Relaxed structures from a DFT study of Se on Si's site next to interstitial Cl in Si (Fd-3m)

They can include metastable forms, forms that only their symmetry keeps from distorting, and reference structures, such as a clean host or a free molecule. Many lattices were held, and may come from another functional. Learned potentials proposed many of the starting structures, and made any amorphous part.

A supercell with the defect (1 Cl, 1 Se and 215 Si atoms, net moment 1 μB), relaxed in HSE06:
217
Lattice="16.3327 0 0 0 0 16.3327 0 -16.3327 0" pbc="T T T"
Cl 5.244 -0.212 0.493
Si 3.171 -2.274 0.601
Si 0.671 -15.665 0.671
Si 11.585 -15.638 0.692
Si 3.434 -12.942 0.658
Si 14.301 -12.928 0.683
Si 8.985 -12.792 0.703
Si 0.69 -10.218 0.684
Si 6.139 -10.192 0.692
Si 11.614 -10.163 0.7
Si 3.398 -7.493 0.679
Si 8.849 -7.476 0.683
Si 14.268 -7.509 0.688
Si 0.575 -4.869 0.686
Si 6.112 -4.773 0.671
Si 11.559 -4.754 0.684
Si 8.835 -2.01 0.658
Si 14.284 -2.046 0.679
Se 7.004 -14.771 1.483
Si 15.657 -14.294 2.039
Si 2.065 -11.588 2.041
Si 12.96 -11.551 2.047
Si 4.765 -8.839 2.046
Si 10.226 -8.817 2.047
Si 15.661 -8.848 2.04
Si 2.035 -6.135 2.037
Si 7.484 -6.12 2.039
Si 12.929 -6.116 2.04
Si 4.734 -3.394 1.986
Si 10.19 -3.379 2.041
Si 15.643 -3.409 2.037
Si 2.051 -0.71 1.986
Si 12.938 -0.679 2.046
Si 10.263 -14.252 2.067
Si 7.525 -11.514 2.067
Si 4.755 -14.088 2.225
Si 7.69 -0.688 2.226
Si 3.434 -15.675 3.364
Si 14.3 -15.65 3.404
Si 0.694 -12.938 3.397
Si 11.614 -12.904 3.423
Si 3.409 -10.205 3.406
Si 8.873 -10.163 3.423
Si 14.312 -10.2 3.411
Si 0.683 -7.488 3.405
Si 6.127 -7.478 3.404
Si 11.577 -7.466 3.411
Si 3.404 -4.756 3.385
Si 8.839 -4.75 3.397
Si 14.289 -4.761 3.405
Si 0.689 -2.041 3.385
Si 6.102 -2.011 3.364
Si 11.573 -2.035 3.406
Si 8.996 -15.608 3.538
Si 6.169 -12.782 3.538
Si 2.069 -14.3 4.736
Si 7.477 -3.376 4.736
Si 7.522 -14.255 4.807
Si 12.958 -14.284 4.779
Si 10.222 -11.555 4.771
Si 15.669 -11.571 4.763
Si 4.757 -11.485 4.849
Si 2.042 -8.848 4.761
Si 7.493 -8.819 4.779
Si 12.937 -8.84 4.764
Si 4.761 -6.117 4.755
Si 10.207 -6.108 4.763
Si 15.652 -6.126 4.758
Si 2.045 -3.4 4.751
Si 12.929 -3.403 4.761
Si 4.774 -0.671 4.763
Si 10.292 -0.687 4.849
Si 15.66 -0.683 4.755
Si 0.693 -15.652 6.111
Si 6.139 -15.639 6.127
Si 3.409 -12.933 6.124
Si 14.311 -12.924 6.134
Si 0.69 -10.211 6.127
Si 11.579 -10.198 6.133
Si 3.406 -7.485 6.116
Si 8.853 -7.466 6.133
Si 14.294 -7.483 6.125
Si 0.68 -4.764 6.113
Si 6.125 -4.751 6.111
Si 11.566 -4.754 6.127
Si 3.405 -2.039 6.114
Si 8.844 -2.035 6.124
Si 14.293 -2.039 6.117
Si 11.622 -15.634 6.175
Si 8.873 -12.904 6.162
Si 6.143 -10.156 6.175
Si 4.769 -14.288 7.489
Si 10.227 -14.281 7.511
Si 15.666 -14.295 7.485
Si 2.044 -11.58 7.486
Si 7.496 -11.55 7.511
Si 12.938 -11.566 7.491
Si 15.653 -8.851 7.482
Si 4.761 -8.825 7.506
Si 10.211 -8.839 7.491
Si 2.036 -6.131 7.472
Si 7.483 -6.111 7.485
Si 12.926 -6.124 7.482
Si 4.762 -3.401 7.478
Si 10.198 -3.4 7.486
Si 15.646 -3.408 7.472
Si 2.044 -0.683 7.478
Si 7.489 -0.676 7.489
Si 12.953 -0.683 7.506
Si 3.403 -15.654 8.841
Si 14.293 -15.647 8.846
Si 3.407 -10.219 8.844
Si 0.68 -7.492 8.841
Si 6.13 -7.484 8.846
Si 3.398 -4.773 8.827
Si 8.842 -4.757 8.85
Si 14.285 -4.765 8.841
Si 0.671 -2.046 8.827
Si 6.123 -2.041 8.841
Si 11.559 -2.037 8.844
Si 8.85 -15.648 8.85
Si 0.687 -12.935 8.85
Si 6.129 -12.927 8.85
Si 11.581 -12.922 8.866
Si 8.856 -10.197 8.866
Si 14.296 -10.208 8.85
Si 11.569 -7.482 8.85
Si 2.043 -14.3 10.208
Si 7.487 -14.29 10.207
Si 12.934 -14.293 10.219
Si 4.766 -11.575 10.213
Si 10.211 -11.566 10.223
Si 15.654 -11.578 10.206
Si 2.035 -8.867 10.197
Si 7.484 -8.843 10.219
Si 12.927 -8.85 10.208
Si 4.75 -6.151 10.18
Si 10.2 -6.123 10.206
Si 15.643 -6.135 10.198
Si 2.022 -3.422 10.179
Si 7.478 -3.401 10.208
Si 12.91 -3.41 10.197
Si 4.756 -0.689 10.199
Si 10.202 -0.679 10.213
Si 15.627 -0.694 10.181
Si 0.632 -15.659 11.522
Si 6.118 -4.813 11.521
Si 3.38 -2.065 11.533
Si 6.12 -15.657 11.557
Si 11.561 -15.65 11.577
Si 3.408 -12.942 11.577
Si 8.844 -12.933 11.579
Si 14.299 -12.933 11.574
Si 0.68 -10.223 11.567
Si 6.127 -10.216 11.577
Si 11.571 -10.206 11.579
Si 3.397 -7.511 11.55
Si 8.845 -7.479 11.574
Si 14.286 -7.492 11.568
Si 0.668 -4.777 11.557
Si 11.554 -4.764 11.567
Si 8.836 -2.036 11.577
Si 14.266 -2.048 11.55
Si 4.721 -3.494 12.844
Si 1.951 -0.723 12.845
Si 4.76 -14.322 12.936
Si 10.194 -14.291 12.95
Si 15.656 -14.297 12.933
Si 2.047 -11.579 12.934
Si 7.487 -11.584 12.95
Si 12.936 -11.575 12.929
Si 4.763 -8.851 12.927
Si 15.644 -8.866 12.922
Si 10.202 -8.842 12.929
Si 2.019 -6.166 12.903
Si 7.48 -6.122 12.933
Si 12.912 -6.133 12.922
Si 10.198 -3.397 12.934
Si 15.611 -3.425 12.903
Si 7.455 -0.685 12.935
Si 12.926 -0.682 12.927
Si 3.287 -15.685 14.171
Si 6.092 -2.159 14.169
Si 8.837 -15.679 14.311
Si 14.288 -15.655 14.288
Si 0.695 -12.943 14.299
Si 6.099 -12.94 14.311
Si 11.576 -12.927 14.294
Si 3.403 -10.207 14.29
Si 8.851 -10.201 14.294
Si 14.293 -10.218 14.295
Si 0.664 -7.512 14.285
Si 6.122 -7.489 14.288
Si 11.559 -7.484 14.295
Si 3.368 -4.816 14.263
Si 14.266 -4.78 14.285
Si 8.834 -4.75 14.299
Si 0.629 -2.076 14.263
Si 11.571 -2.042 14.29
Si 4.307 -1.139 15.247
Si 2.053 -14.326 15.649
Si 7.676 -14.101 15.603
Si 10.294 -11.483 15.638
Si 12.938 -8.839 15.646
Si 15.59 -6.187 15.635
Si 4.752 -6.137 15.642
Si 1.859 -3.585 15.591
Si 7.451 -3.391 15.649
Si 15.641 -0.693 15.642
Si 12.94 -14.287 15.652
Si 15.662 -11.576 15.652
Si 4.772 -11.548 15.658
Si 2.038 -8.853 15.651
Si 7.49 -8.837 15.652
Si 10.202 -6.115 15.653
Si 12.924 -3.406 15.651
Si 10.229 -0.672 15.658
